Calculated properties

hybrid DFT (HSE06) run on beta-gallium sesquioxide, nearest-neighbor V_O–Al_Ga pair, Ga site: 6-fold O coordination, mean distance 2.00 Å, O site: 3-fold Ga coordination, mean distance 1.87 Å, net moment 1 μB (q = +1) and 0 μB (q = 0), metastable geometry for q = +1 (remark: one charge is never the lowest (negative U); the pair isn't bound at some charges; the host also self-traps holes; such values missed their lab check) finished: emission linewidth at 0 K for hole capture by the 0 charge state = 0.51 eV
G0W0@ωB97X-D3(BJ)//ωB97X-D3(BJ) run on gaseous Htfac, name: trifluoroacetylacetone (enol) (remark: not checked against measurements) finished: E_B of occupied level 22 (numbered from the HOMO, degenerate levels grouped) = 32.4 eV, E_B of occupied level 23 (numbered from the HOMO, degenerate levels grouped) = 33.8 eV, E_B of occupied level 24 (numbered from the HOMO, degenerate levels grouped) = 38.4 eV, E_B of occupied level 25 (numbered from the HOMO, degenerate levels grouped) = 41.1 eV
DFT (PBEsol) run on Sb hopping along the Rh/TiN coincidence interface (Rh(111) ∥ TiN(111), Ti-terminated), lattices matched 16:13 by surface cells, in-plane rotation 13.9°, TiN lattice strained to fit by -0.4% and -0.4% (remark: the same calculation in r2SCAN missed its lab check; an idealized interface) finished: Q = E_f + E_m along [-101] (E_f = 0 if no defect must form) = 3.34 eV, Q = E_f + E_m along [1-21] (E_f = 0 if no defect must form) = 3.34 eV, activation energy in the easiest direction minus the bulk value = -0.36 eV, activation energy in the easiest direction minus the bulk value, plus the segregation energy = -0.60 eV
PBEsol on HSE06 geometries run on α-aluminum(III) oxide [R-3c], nearest-neighbor Mg_Al–C_O pair, charge -1, spin 1, about C1 symmetry, nucleus: Mg with 5 O at 1.93 to 2.17 Å and 1 C at 2.20 Å, part of the defect, 2.2 Å from the atom with the most spin (remark: the isotropic part lacks core polarization) finished: isotropic hyperfine constant a(²⁵Mg) = -6.63 MHz, ²⁵Mg axial hyperfine parameter b (A∥ = a + 2b) = -1.23 MHz
binary-encounter-Bethe (BEB) theory on G0W0 levels//ωB97X-D3(BJ) run on gaseous VOCl, name: chlorooxovanadium (remark: not checked against measurements) finished: electron-impact ionization rate constant (Maxwellian EEDF, T_e = 2 eV) = 2.2e-16 m³/s, electron-impact ionization rate constant (Maxwellian EEDF, T_e = 3 eV) = 1.9e-15 m³/s, electron-impact ionization rate constant (Maxwellian EEDF, T_e = 5 eV) = 1.3e-14 m³/s, electron-impact ionization rate constant (Maxwellian EEDF, T_e = 10 eV) = 6.3e-14 m³/s
DFT (r2SCAN) run on Mo3Si (trimolybdenum silicide) [Pm-3n], Ir diffusion by exchange with a vacancy, substitutional on the Mo site, paired with a Mo vacancy, chemical potentials limited by the elemental phases or spontaneous vacancy formation, competing compounds neglected (remark: this method missed its lab check; an upper bound; diffusion in real samples may be far faster) finished: activation energy of diffusion with equilibrium vacancies, Mo-rich = 4.39 eV, activation energy of diffusion with equilibrium vacancies, Si-rich = 3.95 eV
optB86b-vdW on r2SCAN geometries run on Ta2C (ditantalum carbide) [P-3m1], Re diffusion by exchange with a vacancy, substitutional on the Ta site, paired with V_Ta (remark: not checked against measurements; a structure wasn't relaxed in its final electronic state; activation energies built on it missed their lab check) finished: barrier to migration parallel to the (001) plane = 3.82 eV, upper bound on the migration barrier for three-dimensional diffusion = 3.99 eV, highest transition-state energy among the impurity hops, referenced to the ground-state impurity–vacancy complex = 3.82 eV
r2SCAN+rVV10 run on 2×1-reconstructed Si(001) with all other surface sites terminated by Cl, reaction SnCl2(g) → SnCl2* (addition to dangling bonds; the Sn atom bridges the two sites) at the two atoms of one dimer (bare Ge and bare Ge), A_cell = 2.36 nm² (remark: not checked against measurements) finished: E(product) − E(separated reactants) = -1.12 eV
RPBE//rev-vdW-DF2 run on reaction Al(acac)(CH3)* → Al(CH3)* + acac* on Al/Cu-terminated θ-CuAl2(101), acac: acetylacetonate (remark: a much lower path may exist; DFT didn't follow the whole path) finished: E_TS − E_IS, with the adsorbed reactant as initial state = 0.96 eV
DFT (r2SCAN) run on TaN (tantalum(III) nitride) [P-62m], He_i center, in a 1 bar helium atmosphere, barring compound formation (remark: not checked against measurements) finished: log10 of the helium solubility (atoms per host atom) at 100 °C = -73.9, log10 of the helium solubility (atoms per host atom) at 400 °C = -43.8, log10 of the helium solubility (atoms per host atom) at 800 °C = -29.9
r2SCAN+rVV10 run on adatom on Fe(110), reaction Fe* + 2 HCl(g) + N2H4(g) → FeCl2(N2H4)(g) + H2(g) at the added Fe atom (originally bonded to 4 Fe), 1.44 nm² slab cell (remark: not checked against measurements) finished: overall reaction energy per removed atom = -1.36 eV
DFT (r2SCAN) run on ruthenium at the Σ19 (331)[1-10] symmetric tilt grain boundary in face-centered cubic copper, 1 solute atom per 1.11 nm² (remark: not checked against measurements) finished: surface binding energy of the solute relative to a substitutional site in bulk Cu, negative for binding, at the most stable site on either fracture surface = 0.05 eV
ωB97M-V/SMD//B3LYP-D4 with no outer waters run on [Cd(C3H3O4)(H2O)5]+ in aqueous media, octahedral, singlet, ligand bound by 1 carboxyl O, protonated at carboxyl O; ligand, in any protonation state: malonate finished: highest occupied orbital eigenvalue ε_H = -10.371 eV, lowest unoccupied molecular orbital (LUMO) energy (state may be diffuse) = 0.309 eV, implicit solvation energy = -433.1 kJ/mol, electric dipole moment μ (centre-of-mass origin) = 25.15 D
r2SCAN+rVV10//rev-vdW-DF2 run on bond cleavage in HCHO* to yield HCO* and H* on Rh(111) with an acetylacetonate adlayer of 1.9 ligands nm⁻², 1.57 nm² cell, acac: acetylacetonate (remark: not checked against measurements; the slab's lower magnetic state isn't used) finished: energy change of the surface reaction, each species adsorbed on its own = -0.43 eV
r2SCAN+rVV10 run on wurtzite AlN with Ca on 16.7% of the cation sites and Zr on 16.7% of the cation sites, (0001) film at +1% biaxial strain, one quasi-random Al32Ca8Zr8N48 cell, uniform polarization reversal through the layered hexagonal structure finished: average anion displacement during polarization switching, measured against the cations = 1.056 angstrom, effective charge of an anion over its travel = -3.06 e
harmonic transition-state theory on RPBE//rev-vdW-DF2 run on reaction CoCp(CO)2* → Co(CO)2* + (Cp)* on Si-terminated CoSi2(111) precovered with 6.1 Co per nm², slab cell with a surface area of 1.49 nm² (remark: may be too fast, as any rise to the separated fragments isn't counted; DFT didn't follow the whole path) finished: common logarithm of the reaction probability per molecule striking the surface from the gas at 300 °C = -0.1
DD-PBE0 on HSE06 geometries run on monoclinic hafnium(IV) oxide [P21/c], nearest-neighbor Cu_i–Ca_Hf pair, charge +2, spin 1/2, about C1 symmetry, nucleus: O with 3 Hf at 2.02 to 2.11 Å, 4.91 Å from the atom with the most spin finished: ¹⁷O A_iso = -2.93 MHz, ¹⁷O anisotropic HFCC A_aniso (A∥ = A_iso + 2A_aniso) = -3.69 MHz, nuclear quadrupole coupling constant of ¹⁷O = 0.57 MHz, ∫(ρ↑ − ρ↓) dV over the atom's Voronoi cell = 0.020 electrons
hybrid DFT (HSE06) run on rutile (titanium(IV) oxide), Ir_Ti center, charge +1, spin 1, about D2h symmetry, nucleus: O with 3 Ti at 1.94 to 1.98 Å, 4.57 Å from the atom with the most spin, mean of 8 alike finished: oxygen-17 hyperfine interaction tensor eigenvalue closest to zero = 0.13 MHz, principal component of A(¹⁷O) with the second-largest magnitude = 0.18 MHz, principal component of A(¹⁷O) with the largest absolute value = -0.91 MHz, A_iso^core(¹⁷O) = 0.24 MHz
hybrid DFT (HSE06) run on C (carbon) [Fd-3m], Na_C center, charge state -1, spin S = 1, roughly C2v local symmetry finished: sum of C atomic spin populations = 1.90 electrons, sum of Na atomic spin populations = 0.10 electrons
r2SCAN on HSE06 geometries run on wurtzite aluminium nitride, nearest-neighbor C_N–B_Al pair, charge 0, spin 1/2, about C1 symmetry, nucleus: B with 1 C at 1.65 Å and 3 N at 1.66 to 1.69 Å, part of the defect, 1.65 Å from the atom with the most spin (remark: in a test radical the isotropic part was over 25% off the all-electron value) finished: isotropic component of the boron-11 hyperfine interaction = -23.1 MHz, axial part b of the boron-11 hyperfine tensor (where A∥ = a + 2b) = 1.22 MHz
rev-vdW-DF2 run on slab of Si(001) with an otherwise unterminated 2×1 surface, band of the symmetric Si-H stretch of SiH2 bonded to two Ge (one mode per cell) at the reacting site before the step SiH2* → SiH* + H* (bridging neighbouring atoms of two dimers in one row (Ge and Ge)), 2.4 nm² per periodic cell finished: harmonic vibrational frequency = 2080 1/cm
DFT (PBEsol) run on β-Si3N4(0001) (NH2: 6.0 nm⁻², NH: 6.0 nm⁻²), band of the symmetric N-H stretch of NH2 bonded to Si (one mode per cell) at the reacting site before the step N-H* + N-HfCl3* → (N)2HfCl2* + HCl (earlier: HfCl4 binds at N-H and loses Cl as HCl), 1.5 nm² per periodic cell (remark: such values missed their lab check in r2SCAN+rVV10) finished: harmonic vibrational frequency = 3453 1/cm
B3LYP-D4/C-PCM run on the second transition state in the aqueous cleavage of the Zn-O bond of Zn(OH)(H2O)2-OSn(OH)3 (a cluster model of an oxide of In, Ga, Zn or Sn, such as IGZO or ITO) by H2O2 (keeping its O-O bond), 3 further explicit waters, etchant at 1 mol/L, a path on which the metal first binds the new group; at this point: H transfer finished: Zn-O bond distance (bond to the leaving group) = 2.043 angstrom, magnitude of the imaginary frequency ν‡ = 535 1/cm
r2SCAN+rVV10 run on Mg-substituted ZnS in the rocksalt structure (Mg cation-site fraction 41.7%), zero external stress, random alloy modelled by one Zn28Mg20S48 SQS finished: cell volume per cation = 33.31 Å³
DFT (PBEsol) run on a-SiO2 terminated by OH at an areal density of 4.1 nm⁻², band of the antisymmetric N-C stretch of CH3 bonded to N (mixed with the rock of CH3 bonded to N; one mode per cell) at the reacting site before the step O-H* + (O)2Hf(C5H5)(NMe2)* → (O)3Hf(C5H5)* + HNMe2 (earlier: HfCp(NMe2)3 binds at O-H and loses NMe2 as HNMe2, then the grafted group loses NMe2 as HNMe2 to another O-H), 1.5 nm² per periodic cell (remark: such values missed their lab check in r2SCAN+rVV10; one small patch, and a learned potential made the glass) finished: harmonic vibrational frequency = 1163 1/cm
DFT-LDA run on monoclinic (P21/c) Hf0.5Zr0.5O2 with Sr on 3.12% of the cation sites and compensating vacancies on 1.56% of the O sites, clamped to the polar phase's (001) plane at -1% biaxial strain, in its own lowest orientation, one quasi-random Zr16Hf15SrO63 cell (remark: not checked against measurements) finished: energy above the polar Pca2_1 film = -20.1 meV per formula unit
r2SCAN+rVV10 run on diffusion of the pair of substitutional S and a vacancy on Al sites along the coincidence interface of Al3Sc(111) with two sheets of graphene, 3:16 coincidence cell, 30° rotation, graphene strained 1.8% and 1.8% (remark: the same calculation in r2SCAN missed its lab check; an idealized interface) finished: point-defect segregation energy from bulk Al3Sc (negative if exothermic) = -2.19 eV
r2SCAN+rVV10 run on Al substituting for S in free-standing monolayer 1T-HfS2 (remark: a carrier spreads over the cell; such values missed their lab check) finished: (2+/+) charge transition level above the VBM = 1.03 eV, (2+/+) charge transition level below the CBM = 0.60 eV, defect level ε(+2/+1) with respect to the vacuum level = -5.68 eV
DD-PBE0 on r2SCAN geometries run on an extra Ni atom in amorphous La2Si2O7, charge +3, Fermi level at mid-gap, mean over cells' lowest sites (remark: not checked against measurements; a learned potential made the glass; the glass settled further in some cells) finished: incorporation energy relative to an isolated Ni atom = -0.99 eV
DFT (r2SCAN) run on a-In–Ga–Zn–O with cation ratio In:Ga:Zn = 2:1:1, O atom (bonded to 2 In, 1 Ga and 1 Zn; 3.87 Å from the defect) at an O vacancy with one H 2.1 Å away (charge -1; as H on metal; the missing O was bonded to 2 In and 1 Ga; the metals nearest to the vacant site are Ga at 1.5 Å, In at 1.7 Å, In at 2.3 Å, Ga at 3.8 Å and In at 3.9 Å) (remark: not checked against measurements; a learned potential made the glass; metals trap two of the electrons, and in HSE06 such forms are almost never as stable as charge +1; without the cell's charged background, about 0.2 eV higher per unit of positive charge; with the core hole its sign may differ) finished: initial-state O 1s binding energy relative to the average for oxygen in the defect-free film = 0.10 eV, initial-state chemical shift of the O 1s XPS binding energy from the same atom's defect-free value = 0.08 eV
r2SCAN molecular dynamics run on initially bare W(110), then modified (added H: 3.5 per nm²), recoil ejection of WH from the surface, kick along the outward normal to the group WH as a whole with ligands that it shared with its neighbours, which has 10 W-W and 2 H-W bonds to the surface and whose W lies 1.06 Å below the highest atom, 0.85 nm² cell at 0 K (remark: not checked against measurements) finished: outward kinetic energy of the emitted tungsten atom far from the surface, estimated for a recoil of 10.88 eV = 0.11 eV, outward kinetic energy of the emitted tungsten atom far from the surface, estimated for a recoil of 15.88 eV = 5.26 eV
r2SCAN+rVV10//rev-vdW-DF2 run on the reaction SiCl2CH3* → SiClCH3* + Cl* on Si-terminated HfSi(210) (axes b < c < a) (remark: the same calculation in rev-vdW-DF2 missed its lab check) finished: E_TS − E_IS, with the adsorbed reactant as initial state = 0.13 eV